compound	space group	method	K0 [GPa]
Au6Sn2Bi3Sb	Amm2	MACE-MPA-0 (machine-learned potential)	64